a Si dangling bond (backed by three C) with added S near the interface of nitrided SiO2 on the polar faces of 4H-SiC, 0.7 Å into the 4H-SiC from interface 1, the Si face, (0001), of 4H-SiC against nitrided SiO2
functional: HSE06
remark: one site in one model; the site was built around H, so may be tight; a lower structure may be missing; its depth differs with its charge; not checked against measurements
binding energy of S relative to a free S atom (positive if bound), charge state 0 before and after binding: 3.18 eV
binding energy of S relative to a free S atom (positive if bound), charge state -1 before and after binding: 4.38 eV
E_bind(S) (isolated-atom reference, exothermic positive, E_F at midgap of 4H-SiC): 3.18 eV
S removal energy referenced to the free atom at E_F = E_v + E_g of 4H-SiC (positive if bound): 4.38 eV

Si dangling bond (backed by two N and one O) with added S near the interface of SiO2 on Si3N4, a-Si₃N₄ side of interface 2, d = 0.7 Å
functional: HISS
remark: one site in one model; its depth differs with its charge; the site was built around H, so may be tight; a lower structure may be missing; the passivant also bonds to other atoms; a nearby site is lower; a lower state of another sort isn't counted; not checked against measurements
binding energy of S relative to a free S atom (positive if bound), charge state +1 before and after binding: 0.98 eV
E_bind of S (isolated-atom reference, positive = stable against loss of the atom), E_F at the amorphous Si₃N₄ VBM: 0.98 eV

SiO2 on Si0.75Ge0.25(001) strained to Si, Si dangling bond (backed by two Si and one Ge, a model of the Pb1 centre) with added S near the interface, 1.0 Å into the Si0.75Ge0.25 from interface 1
functional: HSE06
remark: one site in one model; the site was built around H, so may be tight; a lower structure may be missing; the passivant also bonds to other atoms; its rebonding leaves an atom further out short of a bond; its depth differs with its charge; not checked against measurements
binding energy of S relative to a free S atom (positive if bound), charge state +1 before and after binding: 4.22 eV
binding energy of S relative to a free S atom (positive if bound), charge state 0 before and after binding: 4.08 eV
sulfur binding energy referenced to the free atom (Fermi energy at the Si₀.₇₅Ge₀.₂₅ valence-band maximum, positive if favourable): 4.10 eV
S binding energy relative to the gas-phase atom (positive when bound, E_F midway between the VBM and CBM of Si₀.₇₅Ge₀.₂₅): 4.08 eV